Simulation summary

PBEsol predicts that Re_5 on clean RuAl(110) (lowest flat-lying form) has a shortest Re-Re distance within the cluster of 2.37 Å, a shortest distance to a surface Ru atom of 2.31 Å, a net Bader charge on the cluster of -1.39 e, a net Hirshfeld spin moment on the cluster of 0.0 μB and an adhesion energy against the free cluster frozen in this shape (positive if bound) of 18.94 eV. r2SCAN+rVV10 predicts that 3-atom Re nanocluster on ML h-BN (lowest flat-lying form) (remark: the flat form may be barely stable, or a saddle; the flat form isn't level) has a shortest Re-Re distance within the cluster of 2.20 Å, a shortest distance to a surface N atom of 2.24 Å, a net Bader charge on the cluster of 0.43 e, a net Hirshfeld spin moment on the cluster of 0.9 μB and an adhesion energy against the free cluster frozen in this shape (positive if bound) of 1.15 eV. r2SCAN+rVV10 gives a 5-atom Re cluster on α-cristobalite SiO2(101) at 4.9 F nm⁻² (lowest flat-lying form) a shortest Re-Re distance within the cluster of 2.23 Å, a shortest distance to a surface F atom of 2.41 Å, a net Bader charge on the cluster of 0.17 e, a net Hirshfeld spin moment on the cluster of 2.9 μB and an adhesion energy against the free cluster frozen in this shape (positive if bound) of 0.99 eV.